Simulation summary

[DFT-PBEsol] BeRbAs (P63/mmc) (remark: doubtful): mean electronic relative permittivity = 7.314, long-wavelength refractive index (mean over directions) = 2.704
[DFT-PBEsol] zinc selenide (P63mc), uniaxially strained by -0.8% along [11-20] (remark: doubtful): mean electronic relative permittivity = 7.402, long-wavelength refractive index (mean over directions) = 2.721; vs expt.: unstrained ZnSe (F-43m): electronic permittivity 6.1 (300 K); unstrained ZnSe (zincblende, F-43m): refractive index 2.66 (wavelength within 546-633 nm)
[DFT-PBEsol] VAg2NaS3Se (Cm) (remark: doubtful): mean electronic relative permittivity = 4.461, long-wavelength refractive index (mean over directions) = 2.112
[DFT-PBEsol] Cu3K2RbAs2 (R-3m) (remark: doubtful): mean electronic relative permittivity = 8.162, long-wavelength refractive index (mean over directions) = 2.857
[HLE16] ScNbO4 (Cmmm), -1.6% uniaxial strain along [100]: mean electronic relative permittivity = 5.657, long-wavelength refractive index (mean over directions) = 2.378
[DFT-PBEsol] Ba2ScTaO6 (P4/mmm), -1.5% uniaxial strain along [001] (remark: doubtful): mean electronic relative permittivity = 5.187, long-wavelength refractive index (mean over directions) = 2.277
[DFT-PBEsol] Mg4CsSbAs2 (P4/mmm) (remark: doubtful): mean electronic relative permittivity = 8.202, long-wavelength refractive index (mean over directions) = 2.864
[DFT-PBEsol] FeCaSrH6 (F-43m) (remark: doubtful): mean electronic relative permittivity = 4.759, long-wavelength refractive index (mean over directions) = 2.182
[EV93] ZnUBa2O6 (Fm-3m), +1.5% (001) biaxial strain: mean electronic relative permittivity = 4.660, long-wavelength refractive index (mean over directions) = 2.159
[r2SCAN+D4] Cu5PO4Te (P4/nmm) (remark: doubtful): mean electronic relative permittivity = 8.507, long-wavelength refractive index (mean over directions) = 2.917
[DFT-PBEsol] Pb2KCsAs2 (P3m1) (remark: doubtful): mean electronic relative permittivity = 12.26, long-wavelength refractive index (mean over directions) = 3.502
[DFT-PBEsol] GaHg2LiSe4 (I-4) (remark: doubtful): mean electronic relative permittivity = 9.138, long-wavelength refractive index (mean over directions) = 3.023
[AK13] SnSi3O6 (R-3): mean electronic relative permittivity = 4.178, long-wavelength refractive index (mean over directions) = 2.044
[HLE16] HgRb2Cs2Sb2 (R-3m): mean electronic relative permittivity = 4.101, long-wavelength refractive index (mean over directions) = 2.025
[DFT-PBEsol] Hg2SnZn3S6 (P1) (remark: doubtful): mean electronic relative permittivity = 8.055, long-wavelength refractive index (mean over directions) = 2.838
[AK13] C4H12I4N2 (P-1), under 8 GPa: mean electronic relative permittivity = 4.882, long-wavelength refractive index (mean over directions) = 2.209